Q: What does PET-OMAD-S (machine-learned potential) give for CdZn₃SeTe₃ (R3m, no. 160) (at a pressure of 4 GPa)?
A: The V/N is 26.2 Å³/atom.